First-principles data

compound	space group	method	result	observed
β-antimony(III,V) oxide	C2/c	r²SCAN shifted to the HSE06 gap	index of refraction along b at a wavelength of 589 nm 2.13; refractive index at 589 nm in a direction 43° from the a axis 2.20; principal refractive index at 589 nm (axis inclined 29° to c) 2.27	SbO2 (cervantite, Pna21): refractive index 2 (at 589 nm, single value listed)
Ag3Br8Ir	R-3m	r²SCAN+rVV10	imaginary part of the interband dielectric function at 0.5 eV 6.2; imaginary part of the interband dielectric function at 0.75 eV 3.7; imaginary part of the interband dielectric function at 1 eV 1.9; imaginary part of the interband dielectric function at 1.25 eV 1.9; imaginary part of the interband dielectric function at 1.5 eV 1.3; imaginary part of the interband dielectric function at 2 eV 1.3	-
Cl4FPu	I4/m	r²SCAN+rVV10	largest local spin moment inside an integration sphere 3.09 μB	-
V2Cr4Al3C3	C2/c	r²SCAN	closest Cr–C contact distance 1.97 Å; closest V–C contact distance 1.99 Å; closest Cr–Al contact distance 2.68 Å	-